Calculated properties

PBE run on hexagonal CaCuP (P6₃/mmc), (112̄0) slab, 4.0 Å film finished: electron affinity = 2.90 eV
HSE06@PBE run on InGaAlAs₃, film with its surfaces parallel to the (010) planes, about 10 Å thick ({100} on the underlying tetragonal axes) finished: computed energy gap = 1.42 eV
PBE run on tetragonal NiFe₇N₂ (P4/mmm) finished: cell parameter a = 3.772 Å, cell length c = 7.573 Å, density = 7.362 g cm⁻³, mean NN distance = 2.042 Å, Ni–neighbour distance averaged over the 12 closest atoms = 2.658 Å
MS2 run on Bi₂BrI₃Cl₂, isolated sheet (remark: doubtful) finished: electron affinity = 3.98 eV
PET-OMat-S (machine-learned potential) run on zinc-blende GaN (F4̄3m), arsenic atom occupying a nitrogen lattice site (AsN), 1 in 27 finished: ΔE_sub = 3.26 eV
LDA run on zinc-blende InP (F-43m) (remark: doubtful: it includes the strain energy of another functional's geometry) finished: heat of formation = -0.20 eV per atom; vs experimental value: formation enthalpy = -0.44 eV/atom (cubic)
SCAN run on monoclinic GaAl₂N₃ (Cm), lead atom occupying an aluminum lattice site (PbAl) (site 4 of 4), 1 in 12 finished: net spin magnetization integrated over the cell = 1 μ_B, maximum local spin moment = 0.190 μ_B
LDA run on trigonal Mg₃Cd₃TeS₅ (P31m) (remark: doubtful: it includes the strain energy of another functional's geometry) finished: MgCdS₂–MgCdTe₂ mixing energy (P3m1 endmembers as reference) = 3.960 meV atom⁻¹
PBEsol run on hexagonal MnNiP (P6̄2m), carbon atom occupying a phosphorus lattice site (CP) (next to 6 Mn and 3 Ni), 1 in 9 finished: ΔE_sub = 2.85 eV
PET-OMat-S (machine-learned potential) run on trigonal SnGe (P3m1), neutral tin-on-germanium antisite (SnGe) (site 1 of 3), 24-atom cell, Ge-rich finished: formation energy E_f = -0.07 eV
rSCAN run on orthorhombic Zn₃SSe₂ (Cmc2₁), (100) slab, 11.7 Å film finished: electron affinity = 3.56 eV
PBEsol run on tetragonal ZrCuSi₂ (P4/nmm), indium atom occupying a silicon lattice site (InSi) (4-fold site), 1 in 16 finished: ΔE_sub = 1.70 eV